Task: estimate the rev-vdW-DF2 result for the reaction Ni(Me-amd)* → Ni* + Me-amd* on Al/Ni-terminated NiAl(110) precovered with 4.3 CN per nm² (0.94 nm² cell, Me-amd: N,N'-dimethylacetamidinate) (remark: this method missed its lab check on clean surfaces' barriers; the layer rearranges into a higher form than its reference, and a lower one may exist; the saddle has no imaginary mode on a rigid slab; the search may have missed a lower arrangement of the layer).
Answer: ETS − E(separately adsorbed products) 0.64 eV

Task: estimate the r²SCAN result for a substitutional beryllium impurity at the carbon site (BeC) in 4H-silicon carbide (4H, C(k) site, q = -2).
Answer: on-site force constant of Be along the softest direction 24.0 eV/Å², intermediate principal on-site spring constant k_mid of beryllium 24.7 eV/Å² and on-site IFC of Be (stiffest axis) 24.7 eV/Å²

Q: What does PBEsol ΔSCF on r2SCAN+rVV10 geometries give for a Cl atom (in Cl2HHfO; bonded to Hf, and to Zr of the surface) of the adsorbed product of the step O-HfCl3* + H2O → O-HfCl2(OH)* + HCl (earlier: HfCl4 binds at O-H and loses Cl as HCl) on hydroxylated m-ZrO₂(1̄11) slab with 4.5 bridge-bonded OH per nm² of surface (θ = 0.75 nm⁻²) (remark: not checked against measurements; the product may have lower forms)?
A: The Cl 2p3/2 XPS chemical shift referenced to the Cl atom bonded to Hf in the free HfCl₄ molecule is -2.57 eV.

Task: estimate the HSE result for a substitutional chromium impurity at the silicon site (CrSi) in β-silicon nitride (P6₃/m) (ground-state structure at each charge state q) (remark: not checked against measurements).
Answer: relaxation volume of the defect with charge -2, electron chemical potential at the VBM 11.4 Å^3 and charge-state -2 relaxation volume, Fermi level pinned to the conduction band edge 7.0 Å^3

Q: What does ωB97X-D3(BJ) give for the transition state for gas-phase oxidative addition of CH₃CH₂I to RhCl(CO) to give Rh(C₂H₅)ClI(CO) (singlet reaction channel)?
A: The imaginary-mode wavenumber (magnitude) is 307 cm^-1, the Rh–C distance for the extra bond between the two reactants is 2.45 Å, the Mayer bond order of the additional Rh–C bond between the two reactants is 0.16, the Rh–H distance for the extra bond between the two reactants is 1.96 Å, the Mayer bond order of the additional Rh–H bond between the two reactants is 0.14 and the sum of Hirshfeld charges on the atoms of the first reactant is -0.20 e.

Q: What does RPBE//rev-vdW-DF2 give for CH₂CCH₂ on tetragonal WSi₂(112) with Si termination (remark: the same calculation in rev-vdW-DF2 missed its lab check)?
A: The adsorbate binding energy (negative = attractive) is -1.27 eV and the formation energy referenced to gas-phase CH₄ and H₂ is 3.58 eV.

Task: estimate the CCSD(T)//ωB97X-D3(BJ) result for the gas-phase reaction e + OsCl → Os⁺ + Cl + 2e (remark: not checked against measurements; includes a large, rough spin-orbit shift).
Answer: thermochemical threshold at 0 K 11.72 eV

Q: What does PBE0-D3(BJ) give for the gas-phase reaction SiH3(CH2SiMe3) → SiH2 + SiMe4 (remark: the same calculation in ωB97M-V missed its lab check)?
A: The one-step activation enthalpy at 298 K is 277.7 kJ mol⁻¹ and the Δ‡S (one step, 298 K, 1 bar) is -1 J/(mol K).